DFT results

## AgHg2TlS4 (I-42m), Al replacing Hg (AlHg), sublattice concentration 1/8
r2SCAN results
lattice parameter a: 5.905 angstrom
c-axis lattice parameter: 11.76 angstrom
⟨dNN⟩ (dopant site, 4-fold coordination): 2.289 angstrom
relative change in volume per atom: -0.961 %

## LaAuGe (P-6m2), In replacing Ge (InGe), sublattice concentration 1/12
r2SCAN results
lattice parameter a: 4.479 angstrom
c-axis lattice parameter: 4.194 angstrom
⟨dNN⟩ (dopant site, 3-fold coordination): 2.684 angstrom
relative change in volume per atom: 0.599 %

## CaCu2P2 (I4/mmm)
r2SCAN results
lattice parameter a: 4.001 angstrom
c-axis lattice parameter: 9.705 angstrom

## BaAg2Ge2 (Fmmm)
r2SCAN results
lattice parameter a: 6.546 angstrom
b-axis lattice constant: 6.541 angstrom
c-axis lattice parameter: 10.74 angstrom
calculated density: 7.198 g/cm3
average distance from each atom to its closest neighbor: 2.791 angstrom
Ge–neighbour distance averaged over the 5 closest atoms: 2.678 angstrom

## Zr3TaSi2 (Fmm2)
r2SCAN results
lattice parameter a: 5.241 angstrom
b-axis lattice constant: 9.054 angstrom
c-axis lattice parameter: 9.287 angstrom

## Ge4Si11C (Pm), P replacing Si (PSi) (site 9 of 11), sublattice concentration 1/22
r2SCAN results
lattice parameter a: 6.556 angstrom
b-axis lattice constant: 3.803 angstrom
c-axis lattice parameter: 12.52 angstrom
⟨dNN⟩ (dopant site, 4-fold coordination): 2.325 angstrom
relative change in volume per atom: -0.709 %

## Ga7P5As2 (Imm2)
r2SCAN results
lattice parameter a: 3.897 angstrom
b-axis lattice constant: 27.30 angstrom
c-axis lattice parameter: 5.509 angstrom

## La2Zn4Al3Si (C222)
r2SCAN results
lattice parameter a: 6.084 angstrom
b-axis lattice constant: 6.107 angstrom
c-axis lattice parameter: 10.53 angstrom

## Ca2NiAgC (P4/mmm)
r2SCAN results
lattice parameter a: 5.156 angstrom
c-axis lattice parameter: 3.590 angstrom

## ordered W0.25Mo0.75Se1.5Te0.5 (Pmm2), Br replacing Te (BrTe), sublattice concentration 1/4
r2SCAN+D3(BJ) results
lattice parameter a: 3.341 angstrom
b-axis lattice constant: 13.27 angstrom
c-axis lattice parameter: 5.795 angstrom
⟨dNN⟩ (dopant site, 3-fold coordination): 2.616 angstrom
relative change in volume per atom: -1.628 %

## IrNi2Zn4 (I4/mmm), Mn replacing Ir (MnIr), sublattice concentration 1/4
r2SCAN results
lattice parameter a: 5.623 angstrom
c-axis lattice parameter: 6.119 angstrom
⟨dNN⟩ (dopant site, 12-fold coordination): 2.590 angstrom
relative change in volume per atom: -0.137 %

## Sr2GeTe4 (Ama2), P replacing Te (PTe) (site 3 of 3), sublattice concentration 1/16
r2SCAN results
lattice parameter a: 11.01 angstrom
b-axis lattice constant: 11.31 angstrom
c-axis lattice parameter: 8.004 angstrom
mean shortest interatomic distance from the doping site: 2.257 angstrom
relative change in volume per atom: -2.191 %

## WAs2 (C2/m), Sn replacing W (SnW), doped with 25% tin
r2SCAN results
lattice parameter a: 9.372 angstrom
b-axis lattice constant: 3.691 angstrom
c-axis lattice parameter: 7.640 angstrom
⟨dNN⟩ (dopant site, 11-fold coordination): 3.039 angstrom
relative change in volume per atom: 9.153 %

## ordered Hf0.5Ti0.5TaGe (I4mm), Nb replacing Ta (NbTa), sublattice concentration 1/10
r2SCAN results
lattice parameter a: 3.826 angstrom
c-axis lattice parameter: 14.48 angstrom
⟨dNN⟩ (dopant site, 12-fold coordination): 2.887 angstrom
relative change in volume per atom: 0.003 %

## ZrCoNiZn (F-43m)
PBEsol results
lattice parameter a: 5.985 angstrom

## Sc2Ge2Te5 (R3m), Sb replacing Te (SbTe) (site 4 of 5), sublattice concentration 1/20
r2SCAN+rVV10 results
lattice parameter a: 4.088 angstrom
c-axis lattice parameter: 54.07 angstrom
⟨dNN⟩ (dopant site, 3-fold coordination): 2.782 angstrom
relative change in volume per atom: -0.106 %